Simulation summary

According to r²SCAN, an O atom (bonded to 3 Ga; 1.84 Å from the defect) at an O vacancy with two H 2.7 and 4.2 Å away (charge +2; as one H on metal and a hydroxyl; the missing O was bonded to 3 Ga; the metals nearest to the vacant site are Ga at 2.0 Å, Ga at 2.1 Å, Ga at 2.4 Å, Ga at 2.8 Å and Ga at 3.4 Å) in amorphous GaZnO_x (Ga/Zn = 5/1) (remark: such values missed their lab check; a learned potential made the glass) has a C_Q(¹⁷O) of 4.71 MHz and an asymmetry parameter of the nuclear quadrupole interaction of 0.51. According to HSE06, the P(Si)-Hf(Si) complex in alpha-quartz SiO2 (P3_221) (0 charge state, S = 1/2, symmetry close to C1) (remark: this charge is never the stable one) has an integrated spin density summed over all Hf sites of 0.00 electrons, an integrated spin density summed over all O sites of 0.42 electrons, an integrated spin density summed over all P sites of 0.55 electrons and an integrated spin density summed over all Si sites of 0.03 electrons. At the RPBE//rev-vdW-DF2 level, the reaction NH2N* → NH2* + N* on Pt(111) shows an activation energy from the adsorbed reactant of 1.07 eV. At the DLPNO-CCSD(T)/CBS//B3LYP-D4 plus ωB97M-V/SMD solvation level, the aqueous reaction HF + GeF(OH)(SiH3)2 → GeF2(OH)(SiH3) + SiH4 (undissociated molecules at 1 mol/L in pure water, no explicit solvent) (remark: checked against only a few measurements; the continuum hydrates HF too weakly) shows a free energy of reaction ΔGr (T = 25 °C) of -59.9 kJ mol⁻¹. According to PBEsol on rescaled r2SCAN geometries, cleavage on the (0001) plane of Sb (R-3m) (A7 structure, cut between atomic planes 2.37 Å apart) (remark: not checked against measurements) has a relaxed work of separation W_sep in the 1×1 surface cell (both surfaces combined) of 0.560 J/m^2, a rigid W_sep (both faces together, unrelaxed) of 0.551 J/m^2 and a rigid-block cohesive strength estimated at the separation of maximum traction in r2SCAN of 3.45 GPa. At the LC-ωPBE level, a Si dangling bond (backed by three Si, a model of the Pb1 centre) near the interface of SiO2 on Si(001) (model 2) (1.1 Å into the Si from interface 2, total charge 0, reaction: Si• + HF → Si-F + H) (remark: one path at one site in one model; an end point may not be fully relaxed; not checked against measurements) shows a ΔE_rxn (separated reactants → separated products) of 0.41 eV. At the optB88-vdW//PBE0-D3(BJ) level, the gas-phase reaction CH3CH2N(CH3)CH3 → N(CH3)2 + C2H5 shows a molar enthalpy of reaction at 298 K of 306.8 kJ mol⁻¹. According to rev-vdW-DF2, an ordered monolayer of the phosphonic acid C10H6F17O3P (R-PO(OH)2 → RPO3H* + H*, R = 1H,1H,2H,2H-perfluorodecyl, H* on a surface anion) on β-Ga2O3, clean (010) surface (1.46 molecules/nm², 1 per cell) (remark: not checked against measurements; the uncoated surface has a lower, rebuilt form; protons moved, so the layer isn't quite the equation's product) has an energy of reaction per attached molecule starting from the unfunctionalised substrate and the gas (negative if downhill) of -4.86 eV and a reaction energy per unit area relative to the uncoated surface and gas-phase molecules (negative = favorable) of -7.1 eV/nm². At the PBEsol ΔSCF on r2SCAN+rVV10 geometries level, a surface F atom (bonded to Al; accepting an H bond from O; 0.3 Å above the adsorbate-free surface's top heavy atom) beside intact adsorbed H2O2 on amorphous Al2O3 bearing 7.2 fluorine atoms per square nanometer (adsorbate coverage of 0.90 per nm²) (remark: its lab check passed, but had no case like this; one small patch, and a learned potential made the glass; the surface is metastable, as it has a lower form; a bond of the surface opens) shows a F 1s BE (vs. E_vac of the adsorbate-free surface, one-point calibration to experiment) of 691.77 eV. At the HSE06 on r2SCAN+rVV10 geometries level, Ga-doped layered hexagonal ZnO with charge-compensating cation vacancies (Ga on 4.17%, vacancies on 2.08% of cation sites), layers held flat (unstressed, disorder represented by a single Zn45Ga2O48 quasirandom cell) (remark: not checked against measurements) shows an energy relative to the wurtzite phase of 116.2 meV per formula unit. At the r²SCAN level, Ni in an interstitial site at the Ga core of the sessile vacancy-type Frank partial in GaAs (F-43m) ((111) stacking fault bounded by a 1/3⟨111⟩ partial running along ⟨110⟩, minimum-energy core found, linear defect density 1 per 16.0 Å) (remark: not checked against measurements) shows a bulk defect level (+1/0) above Ev of 0.17 eV. According to HSE06 on r2SCAN geometries, an O atom (bonded to 4 In; 3.62 Å from the defect) at an O vacancy holding one H (charge +1; as H on metal; the missing O was bonded to 2 In and 1 Zn; nearest metals Zn at 1.8 Å, In at 2.1 Å, In at 2.6 Å, In at 3.7 Å and Zn at 3.8 Å) in amorphous In-Zn oxide (In:Zn = 2:1) (remark: such values missed their lab check; a learned potential made the glass; includes a lasting rearrangement of the glass) has a C_Q(¹⁷O) of -1.58 MHz. According to r²SCAN, a Zn atom (bonded to 4 O; 2.91 Å from the defect) at interstitial H (charge +1; as a hydroxyl; nearest metals Zn at 2.3 Å, Zn at 2.5 Å, In at 2.6 Å, In at 2.9 Å and Zn at 2.9 Å) in amorphous InZnO_x (In/Zn = 1/3) (remark: not checked against measurements; a learned potential made the glass; includes a lasting rearrangement of the glass; without the cell's charged background, about 0.2 eV higher per unit of positive charge; with the core hole its sign may differ) has an initial-state zinc 1s core-electron binding energy minus its mean value in the film without defects of 0.17 eV and an initial-state contribution to the Zn 1s binding energy shift, referenced to the same atom with no defect present of 0.25 eV. At the RPBE on rescaled rev-vdW-DF2 geometries level, Sc substituting for one Si atom in the top layer of the Ni/Si-terminated NiSi(010) surface (axis convention b < a < c) (remark: the same calculation in rev-vdW-DF2 missed its lab check on pure metals) shows a substitution energy E_sub (Sc on the Si site, elemental solid reference states) of -0.91 eV and a segregation energy relative to the equivalent site 5.0 Å below the surface (negative if this site is favored) of -1.28 eV. At the HSE06 level, an N vacancy near the interface of Si3N4 on the polar faces of Al0.25Ga0.75N (5.0 Å into the amorphous Si3N4 from interface 1, the metal face, (0001), of Al0.25Ga0.75N against Si3N4, at a site bonded to 3 Si) (remark: one site in one model; includes a wider rearrangement of the stack; this method missed its lab check) shows an Et − Ev (+1/0), Al0.25Ga0.75N of 2.62 eV, a (+1/0) charge transition level below the CBM of Al0.25Ga0.75N of 1.10 eV, a (+1/0) charge transition level above the VBM of amorphous Si3N4 of 2.08 eV, a trap level (+1/0) below EC of a-Si3N4 of 2.36 eV, an Et − Ev (0/-1), Al0.25Ga0.75N of 3.21 eV and a (0/-1) charge transition level below the CBM of Al0.25Ga0.75N of 0.51 eV. At the r²SCAN level, dissolved Ir in NbN (P-6m2) (rich limits set by the pure elements or spontaneous vacancies, ignoring other compounds) (remark: this method missed its lab check) shows an activation energy for Nb-vacancy-mediated diffusion at equilibrium under Nb-rich conditions, referenced to the most stable site of 5.55 eV, an equilibrium activation energy for diffusion by the N vacancy mechanism, relative to its most stable site (Nb-rich limit) of 6.59 eV, an equilibrium activation energy for diffusion by the Nb vacancy mechanism, relative to its most stable site (N-rich limit) of 2.89 eV and an activation energy for N-vacancy-mediated diffusion at equilibrium under N-rich conditions, referenced to the most stable site of 14.56 eV. At the r2SCAN+rVV10 level, a β-Si3N4(10-10) slab, initially unpassivated, carrying adsorbed hydrogen at an areal density of 13.6 atoms/nm² (in-plane supercell area: 1.32 nm2) (remark: a rebuilt layer, which a real surface needn't reach) shows a mean Bader charge before the modification, lifted surface Si bonded to 2 H of the added atoms of 3.11 e, a final mean Bader charge on lifted surface Si with 2 bonds to added H of 3.02 e, an average length of the intact Si–N back bonds before surface modification (lifted surface Si bonded to 2 added H) of 1.694 Å and an average post-modification Si–N bond distance over the unbroken backbonds of lifted surface Si coordinated to 2 added H of 1.746 Å. At the RPBE//rev-vdW-DF2 level, the reaction SiH2I2* → SiH2I* + I* on Si-terminated Mo3Si(110) precovered with 3.0 CO per nm² (1.35 nm² cell) (remark: not checked against measurements; it may split as it lands; an adsorbed state may be short-lived) shows a reaction energy at infinite separation of the adsorbed species of -0.33 eV. According to HSE06-D3(BJ)//r2SCAN+rVV10, the reaction O-ZnEt* + H2O → O-Zn(OH)* + C2H6 (co-reactant's ligand exchange; following O-H* + ZnEt2 → O-ZnEt* + C2H6; the grafted Zn is bonded to one O and one OH of the surface) on hydroxylated m-HfO2(-111) with 2.3 terminal and 2.3 bridging OH groups per nm² (1.31 nm² simulation cell) (remark: not checked against measurements) has an adsorption energy before reaction (negative if bound) of -1.30 eV, a ΔE_rxn from the separated reactants to the separated products of -1.08 eV, a reaction energy excluding product desorption (separated reactants to adsorbed products) of -1.51 eV and an energy of desorption of the gaseous product of 0.43 eV. According to r²SCAN, an O atom (bonded to 2 In, 1 Ga and 1 Zn at 1.86 to 2.48 Å) in a-In–Ga–Zn–O with cation ratio In:Ga:Zn = 5:1:6 (melt-quench model no. 7, without defects) (remark: such values missed their lab check; a learned potential made the glass) has a C_Q(¹⁷O) of 2.85 MHz and an asymmetry parameter of the nuclear quadrupole interaction of 0.50. According to HSE06 on r2SCAN geometries, an O atom (bonded to 2 In, 1 Ga and 1 Zn; 3.05 Å from the defect) at an O vacancy holding one H (charge -1; as H on metal; the missing O was bonded to 2 Ga and 1 Zn; nearest metals Ga at 1.5 Å, Ga at 1.5 Å, Zn at 2.0 Å, Zn at 3.8 Å and In at 3.8 Å) in InGaZnO4 with an amorphous structure (remark: such values missed their lab check; a learned potential made the glass; metals trap two of the electrons, and in HSE06 such forms are almost never as stable as charge +1) has a C_Q(¹⁷O) of 2.70 MHz. At the PBEsol on rescaled r2SCAN geometries level, one carbon atom introduced into the amorphous Ti35Al15N50 structure (in one cell, at the most stable site, with nearby atoms Al 1.91, Ti 2.04, Ti 2.07, Ti 2.14, Ti 2.32 Å away, without zero-point energy) (remark: not checked against measurements; a site's energy may be too low, if the glass itself settled; a most stable site has a host atom moved to another place, and a lower one may have been missed; a learned potential made the glass) shows an E_sol per atom at the most stable site, diamond reference of -0.32 eV. According to r2SCAN + T-matrix and Boltzmann transport, the Zr(Al) defect in wurtzite AlN (P6_3mc) (charge state -1, 2 unpaired electrons, free-carrier scattering neglected, defect concentration 1 × 10²⁰ cm⁻³, directionally averaged) (remark: this method missed its lab check on dopants that give free carriers; the defect's scattering is probably a little low; leaves out scattering by the defect's spin or reorientation) has a κph at T = 200 K of 161 W m-1 K-1, a κph at T = 400 K of 92.8 W m-1 K-1 and a κph at T = 600 K of 68.4 W m-1 K-1. According to HSE06, Ag(i) diffusion in cubic Sc2O3 (path: the lowest for long-range travel, charge +1) (remark: a rival form or path lies close; not checked against measurements) has a minimum eigenvalue of ΔPij = Pij(saddle) − ⟨Pij(ground state)⟩, averaged over orientations, P being the elastic dipole tensor (positive for expansion) of -1.6 eV, an intermediate principal value of the saddle-point elastic dipole tensor relative to the orientation-averaged ground state (positive = expansive) of 5.7 eV and a highest principal value of the activation elastic dipole tensor (saddle point minus orientation-averaged ground state, positive for expansion) of 8.9 eV.